| Formula | Case | Functional | Remark | Result |
|---|---|---|---|---|
| fluorinated wurtzite ZnO(10-10) (F coverage 11.9 nm⁻²) | surface Zn atom (bonded to 2 F and O, and to S of the adsorbate; 0.2 Å below the adsorbate-free surface's top heavy atom) beside intact adsorbed EtSH, at a coverage of 0.75/nm² | PBEsol ΔSCF on r2SCAN+rVV10 geometries | its lab check passed, but had no case like this; the surface is metastable, as it has a lower form; a bond of the surface opens | EB(Zn 2p3/2) − EB(substrate Zn 2p3/2) 0.83 eV |
| bare zinc-blende ZnS(110) | surface Zn atom (bonded to 3 S, and to Cl of the adsorbate; 0.3 Å below the adsorbate-free surface's top heavy atom) beside intact adsorbed HfCl4, at a coverage of 0.82/nm² | HSE06 ΔSCF on r2SCAN+rVV10 geometries | its lab check passed, but had no case like this | EB(Zn 2p3/2) − EB(substrate Zn 2p3/2) -0.12 eV |
| (-111) face of monoclinic-phase HfO₂ hydroxylated to 2.3 terminal and 2.3 bridging OH nm⁻² with 2.3 coadsorbed H₂O nm⁻² | Zn atom (in C2H5Zn; bonded to C, and to 3 O of the surface) of the adsorbed product of the step O-H* + ZnEt2 → O-ZnEt* + C2H6, at a coverage of 0.76/nm² | HSE06 ΔSCF on r2SCAN+rVV10 geometries | not checked against measurements; the product may have lower forms | ΔEB(Zn 2p3/2) relative to Zn bonded to 2 C in gas-phase DEZ -2.15 eV |
| Ru(0001)-p(2×2)-O (θ = 1/4, hcp sites) | Zn atom (in CH3Zn; bonded to C, and to 3 Ru of the surface) of reacted ZnMe2 (split into CH3Zn (on Ru) and CH3 (on Ru)), at a coverage of 0.99/nm² | RPBE ΔSCF on r2SCAN+rVV10 geometries | not checked against measurements; other products may be lower | core-level Zn 2p3/2 binding-energy shift (relative to Zn bonded to 2 C in gaseous ZnMe2, after adding the adsorbate-free surface's work function) -2.45 eV |